Simulation summary

We ran r²SCAN on monoclinic Y5ZrAs6 (C2/m) and found that its L* value is 68, its CIE 1976 a* coordinate is -1, its yellowness (b*) is 1 and its chroma C* is 1.